First-principles data

r2SCAN + Landauer transport gives the bcc W(110)/melt-quenched TiN/bcc W(110) junction with a TiN thickness of about 5 Å (ground state among 3 small samples only, first-named layer at the bottom, close-packed rows parallel across the stack) (remark: this method missed its lab check on sharp joins of pure metals; a learned potential made the glass; the film has reacted with the leads) a specific resistance of 3.54 fΩ m², a 1 − T̄ (T̄ = mean electron transmission probability) of 74.0 % and a Landauer conductance per unit area of 0.2087 ×10¹⁵ S/m². RPBE gives Ru at the coincidence interface of Rh(111) with Si-terminated 3C-SiC(111) (one solute atom per 0.75 nm², matched at 4:3 surface cells, rotated by 30°, SiC strained by 0.7% and 0.7%) (remark: the same calculation in r2SCAN missed its lab check; an idealized interface, with no sites tried inside the SiC; the conductor would break within itself first; includes a transfer of charge that parted faces wouldn't have) a change in ideal work of separation per segregant atom, Rice-Wang thermodynamic model, segregant on the SiC fracture surface (negative if embrittling) of -0.12 eV. r2SCAN+rVV10 gives AlMe2(OiPr) adsorbed on bare θ-TaN(0001), ending in Ta (adsorbed without dissociation, 1.12/nm²) (remark: the surface is metastable, as it has a lower form; at best metastable, as a reacted form is lower in r2SCAN+rVV10) a net charge of the adsorbed species by Bader partitioning of -0.63 e and a work function shift upon adsorption of -1.18 eV. HSE06 gives the C_Si-H_i complex in zinc-blende SiC (3C polytype, charge 0, spin 1/2, about C3v symmetry, nucleus: Si with 4 C at 1.88 to 1.90 Å, 2.63 Å from the atom with the most spin, mean of 3 alike) a N↑ − N↓ in the atom's Voronoi cell of 0.031 electrons, a PAW-sphere s spin population of the atom of 0.005 electrons, a N_p↑ − N_p↓ in the atom's PAW sphere of 0.006 electrons and a N_d↑ − N_d↓ in the atom's PAW sphere of 0.007 electrons.